Calculated properties

Calculations on Al5Ag3PtIr (P4mm, No. 99) with BEEF-vdW yield a D(E) averaged from about 0.2 eV below to about 0.2 eV above E_F of 0.297 states/eV per atom.

Calculations on NbZn2Al (P4/mmm) with MS-B86bl yield a D(E) averaged from about 0.2 eV below to about 0.2 eV above E_F of 0.234 states/eV per atom and a ⟨v_F⟩ of 6.768 10⁵ m/s.

With HSE06 hybrid DFT, we obtain for Au3Cr (Pm-3m, No. 221) (biaxially strained by +2% in the (001) plane, cell otherwise fixed) a D(E) averaged from about 0.2 eV below to about 0.2 eV above E_F of 0.245 states/eV per atom, a spin polarization P close to the Fermi level of -33.82 % and a largest on-site spin moment of 4.193 Bohr magnetons.

Calculations on Sc2OS2 (P4/nmm) with r2SCAN meta-GGA yield a D(E) averaged from about 0.2 eV below to about 0.2 eV above E_F of 0.141 states/eV per atom.

With HSE12s, we obtain for PtRh5 (P-62m, No. 189) a D(E) averaged from about 0.2 eV below to about 0.2 eV above E_F of 1.266 states/eV per atom.

Calculations on CaInF6 (Fm-3m) with SCAN (remark: doubtful: the average over energy may be far from the value at the Fermi level itself, and can even change the other way) yield a D(E) averaged from about 0.2 eV below to about 0.2 eV above E_F of 1.749 states/eV per atom.

With HSE06 hybrid DFT, we obtain for SbGa3N2P2 (P3m1, No. 156) a D(E) averaged from about 0.2 eV below to about 0.2 eV above E_F of 0.162 states/eV per atom.

With HSE06+D3(BJ), we obtain for AlYI (P-3m1, No. 164) a D(E) averaged from about 0.2 eV below to about 0.2 eV above E_F of 0.258 states/eV per atom.

With vdW-DF2, we obtain for titanium triselenide (Cmcm, No. 63) (-2.4% isotropic strain within the (010) plane) a D(E) averaged from about 0.2 eV below to about 0.2 eV above E_F of 0.184 states/eV per atom.

With r2SCAN meta-GGA, we obtain for RhScGe (P-62m, No. 189) (uniaxial ε_[11-20] = +1.6%, ε_⊥ = 0) a D(E) averaged from about 0.2 eV below to about 0.2 eV above E_F of 0.379 states/eV per atom, a strain energy of 3.345 meV per atom and a uniaxial stress σ (positive in tension) of 3.939 GPa.

Calculations on CoRu2 (Cmcm) (on the lattice of CoNi2) with DFT (PBEsol) yield a D(E) averaged from about 0.2 eV below to about 0.2 eV above E_F of 0.953 states/eV per atom, a Voigt–Reuss–Hill shear modulus of 303.4 GPa, a polycrystalline Young's modulus (Hill) of 789.4 GPa, a Poisson's ratio ν_H in the Hill approximation of 0.301, a polycrystalline longitudinal elastic wave velocity v_l of 8.753 km s⁻¹ and a polycrystalline transverse sound velocity of 4.672 km s⁻¹.

Calculations on GaAlPd2Mg6 (Pmm2, No. 25) (uniaxial [010] strain of -1%) with HSE12s yield a D(E) averaged from about 0.2 eV below to about 0.2 eV above E_F of 0.319 states/eV per atom and a uniaxial stress σ (positive in tension) of -0.728 GPa.